Cd2SiO4 (Fddd) / r2SCAN+D3(BJ)-ATM / ΔHf: -2.1 eV atom⁻¹
Rh3BaB2 (No. 191), -2% isotropic strain within the (0001) plane / optB88-vdW / volume per atom: 14 Å3/atom
H3F2 (No. 1), P = 4.5 GPa / HSE06+D3(BJ) / calculated direct gap Eg,dir: 10.80 eV
ordered Hf0.5Zr0.5N (No. 123) / DFT (r2SCAN) / ρ: 10.46 g/cm^3 / average distance from each atom to its closest neighbor: 2.277 Å / a-axis lattice constant: 3.222 Å / c-axis lattice parameter: 4.554 Å / shortest interatomic distance involving Zr: 2.277 Å
Cd3HgSb4P4 (R3m) / hybrid DFT (HSE06) / volume per atom: 24 Å3/atom
Ag2TeBr6 (No. 148) / rVV10 (remark: doubtful) / effective mass of electrons: 0.78 m₀
ordered Hg0.2Cd0.8S0.4Te0.6 (No. 160) / MACE-MPA-0 (machine-learned potential) / Hill-averaged shear modulus GH: 13.90 GPa / aggregate Young's modulus Y (VRH): 37.23 GPa / elastic stiffness c11: 61.11 GPa / elastic stiffness c12: 28.50 GPa / elastic stiffness c13: 24.61 GPa / elastic stiffness c33: 68.75 GPa
rock-salt YN (Fm-3m), +3% uniaxial strain along [001], other dimensions held / optB88-vdW / calculated electronic band gap: 0.2 eV [measured: unstrained YN (Fm-3m): band gap = 1.5 eV]
Nb3Rb2KO9 (No. 156) / DFT (PBEsol) / transverse elastic wave velocity in the polycrystal: 2.705 km/s / Debye temperature from elastic constants: 382.9 K
Zn3Al (No. 221), fixed AlPd3 cell / LDA+SOC / calculated electronic band gap: 0.0 eV
Sc2PN (No. 166) / MACE-MPA-0 (machine-learned potential) / ΔHf: -1.6 eV atom⁻¹
CGe3Si (No. 44) / DFT (r2SCAN) / density of states within about 0.2 eV of the Fermi energy: 0.043 states/eV per atom
La2MgSiO6 (No. 87) / hybrid DFT (HSE06) / volume per atom: 11 Å3/atom
Sn3As2Se5S (No. 1) / DFT (r2SCAN) / compression modulus: 27 GPa
Cu4Zr3Ge2 (No. 189) / DFT (PBEsol) / volume per atom: 15 Å3/atom
Heusler SnCo2Sc, -1.5% isotropic strain within the (001) plane / MS1 / magnetic moment per atom: 0.3 μB per atom [measured: unstrained SnCo2Sc (Fm-3m): saturation moment per atom = 0.255 μB (at 4.2 or 5 K)]